Calculated properties

cubic InP [#216] by PBE+D3 => calculated smallest direct gap 0.570 eV; vs measured: band gap = 1.35 eV (300 K)